First-principles data

| compound | symmetry | system | experiment | method | remark | result |
|---|---|---|---|---|---|---|
| CeS | Fm-3m | - | - | DFT-PBE | doubtful | density of states within about 0.2 eV of the Fermi level 2.473 states/eV per atom |
| TaWC$_2$ | P-6m2 | - | - | SCAN | - | density of states within about 0.2 eV of the Fermi level 0.371 states/eV per atom; mean Fermi velocity 6.763 10⁵ m/s |
| TaWSi$_4$ | Cmmm | - | - | DFT (r2SCAN) | - | density of states within about 0.2 eV of the Fermi level 0.221 states/eV per atom |
| Ag3CuPd2Sn2 | Amm2 | - | - | DFT-PBEsol | doubtful | density of states within about 0.2 eV of the Fermi level 0.347 states/eV per atom |
| MgCu$_3$O$_4$ | Amm2 | - | - | DFT-PBEsol | - | density of states within about 0.2 eV of the Fermi level 0.918 states/eV per atom; spin polarisation near the Fermi level -18.06 %; largest spin moment on one atom 0.277 μB |
| AuBr | Fm-3m | - | - | DFT (LDA) | - | density of states within about 0.2 eV of the Fermi level 0.456 states/eV per atom; mean Fermi velocity 4.710 10⁵ m/s |
| HgBiO$_2$ | P6$_3$/mmc | - | - | DFT-PBE | - | density of states within about 0.2 eV of the Fermi level 0.583 states/eV per atom |
| Mn$_3$Co$_3$Sn$_2$ | P-4m2 | (001) in-plane biaxial strain of -2.4% | - | WC | - | density of states within about 0.2 eV of the Fermi level 1.222 states/eV per atom; spin polarisation near the Fermi level -31.93 %; largest spin moment on one atom 2.873 μB |
| WSnS$_3$Se | P3m1 | (0001) plane strained biaxially by +2%, remaining dimensions unchanged | - | vdW-DF-cx | - | density of states within about 0.2 eV of the Fermi level 0.260 states/eV per atom |
| bcc Mo | - | - | shear modulus 126 GPa (bcc), Young's modulus 324 GPa (bcc, 298 K), C11 460 GPa (bcc), C12 173 GPa (bcc) | DFT-PBE | - | density of states within about 0.2 eV of the Fermi level 0.635 states/eV per atom; mean Fermi velocity 7.903 10⁵ m/s; shear modulus (Hill average) 118.2 GPa; Young's modulus (Hill average) 307.9 GPa; elastic constant C11 462.1 GPa; elastic constant C12 158.6 GPa |
| TiHfSiGe | Pmmm | in the unit cell of TiNbSiGe | - | rev-vdW-DF2 | - | density of states within about 0.2 eV of the Fermi level 0.527 states/eV per atom |
| AuBiH4 | Cmmm | at 4.5 GPa | - | optB88-vdW | doubtful: the k-mesh, or the interpolation on it, may be too coarse | density of states within about 0.2 eV of the Fermi level 0.210 states/eV per atom |
| B2 CoFe | Pm-3m | - | ordered moment 3 μB (CuZn type, for Fe, ordered state) | optB88-vdW | - | density of states within about 0.2 eV of the Fermi level 0.825 states/eV per atom; mean Fermi velocity 3.527 10⁵ m/s; spin polarisation near the Fermi level -62.71 %; largest spin moment on one atom 2.715 μB; energy relative to the Amm2 structure -38.72 meV/atom |
| WTiS2Se2 | P3m1 | - | - | rev-vdW-DF2 | - | density of states within about 0.2 eV of the Fermi level 0.274 states/eV per atom; shear modulus (Hill average) 28.13 GPa; Young's modulus (Hill average) 70.81 GPa; elastic constant C11 166.8 GPa; elastic constant C12 51.26 GPa; elastic constant C13 10.93 GPa |
| Ti$_2$GaP$_3$ | P-6m2 | - | - | DFT-PBE | doubtful | density of states within about 0.2 eV of the Fermi level 0.338 states/eV per atom |
| SrMn$_2$P$_2$ | P-3m1 | - | - | WC | - | density of states within about 0.2 eV of the Fermi level 0.684 states/eV per atom; spin polarisation near the Fermi level 14.93 %; largest spin moment on one atom 1.749 μB |
| ErRh3C | Pm-3m | - | - | DFT (LDA) | doubtful | density of states within about 0.2 eV of the Fermi level 2.007 states/eV per atom; spin polarisation near the Fermi level -84.72 % |
| RhPtAl$_2$ | C2/m | - | - | DFT-PBE | - | density of states within about 0.2 eV of the Fermi level 0.568 states/eV per atom; mean Fermi velocity 5.217 10⁵ m/s |
| AuPd3Sn4 | C2/m | - | - | DFT-PBE | - | density of states within about 0.2 eV of the Fermi level 0.499 states/eV per atom |
| Nb$_2$MnFe | P4/mmm | in the unit cell of V$_2$MnFe | - | DFT-PBEsol | - | density of states within about 0.2 eV of the Fermi level 0.771 states/eV per atom; mean Fermi velocity 3.494 10⁵ m/s; spin polarisation near the Fermi level 27.27 %; largest spin moment on one atom 0.509 μB |
| Fe$_2$CoNi | P4/mmm | (001) in-plane biaxial strain of -1.5% | - | DFT (LDA) | - | density of states within about 0.2 eV of the Fermi level 1.317 states/eV per atom; mean Fermi velocity 2.190 10⁵ m/s; spin polarisation near the Fermi level -75.62 %; largest spin moment on one atom 2.668 μB |
| LaMnGa$_2$ | P4/mmm | (001) in-plane biaxial strain of +1.2% | - | DFT-PBE | - | density of states within about 0.2 eV of the Fermi level 0.692 states/eV per atom; spin polarisation near the Fermi level -28.09 %; largest spin moment on one atom 3.683 μB |
| SnSTe | P3m1 | - | - | r2SCAN+rVV10 | - | density of states within about 0.2 eV of the Fermi level 0.280 states/eV per atom |
| Nb$_3$AlCN$_3$ | Pmm2 | - | - | DFT-PBE | - | density of states within about 0.2 eV of the Fermi level 0.345 states/eV per atom |
| TmCo2Si2 | I4/mmm | - | - | SCAN | - | density of states within about 0.2 eV of the Fermi level 0.778 states/eV per atom; spin polarisation near the Fermi level -49.89 %; largest spin moment on one atom 1.759 μB |
| TiVSi$_2$ | Pmmm | +1.2% shear, axes [100] and [010] | - | DFT-PBEsol | - | density of states within about 0.2 eV of the Fermi level 0.709 states/eV per atom; mean Fermi velocity 3.788 10⁵ m/s |
| YTaCu2Si4 | P4mm | +0.8% biaxial strain in the (110) plane | - | DFT-PBE | - | density of states within about 0.2 eV of the Fermi level 0.278 states/eV per atom; energy relative to the unstrained cell 1.582 meV/atom; mean in-plane stress, positive in tension 1.978 GPa |
| AuGaSTe | R3m | - | - | DFT-PBE | - | density of states within about 0.2 eV of the Fermi level 0.135 states/eV per atom |
| rock-salt ZrN | Fm-3m | -3% biaxial strain in the (001) plane | - | DFT-PBEsol | - | density of states within about 0.2 eV of the Fermi level 0.320 states/eV per atom; mean Fermi velocity 10.26 10⁵ m/s |
| CdCrS$_2$ | R3m | - | - | DFT (LDA) | - | density of states within about 0.2 eV of the Fermi level 0.497 states/eV per atom; mean Fermi velocity 2.973 10⁵ m/s; spin polarisation near the Fermi level 99.81 %; largest spin moment on one atom 3.559 μB |
| monoclinic CoGe | - | +1.5% shear, axes [010] and [100] | - | vdW-DF-cx | - | density of states within about 0.2 eV of the Fermi level 0.586 states/eV per atom |
| TiSi | Cmmm | -4.5% biaxial strain in the (001) plane, other dimensions held | - | DFT (LDA) | - | density of states within about 0.2 eV of the Fermi level 0.470 states/eV per atom |